| Crystal | Space group | System | Functional | Result |
|---|---|---|---|---|
| Mg7S3Se2Te2 | Imm2 | - | GGA-PBE | formation energy -1.19 eV/atom |
| ordered MgS0.5Se0.5 | P3m1, no. 156 | - | PET-MAD-S 1.6 (machine-learned potential) | volume 24.5 Å³ per atom |
| ordered WSe0.5Te1.5 | P3m1, no. 156 | -2.4% biaxial strain in the (0001) plane | r²SCAN | calculated electronic band gap 0.76 eV |
| tungsten dioxide (WO2) | P21/c, no. 14 | - | r²SCAN | density of states within about 0.4 eV of the Fermi energy 0.183 states/eV per atom |